DFT results

crystal  case  theory  computed band gap [eV]
sodium tetrachlorobismuthate  2D sheet, +2% biaxial strain in its plane  HSE06@PBE  3.67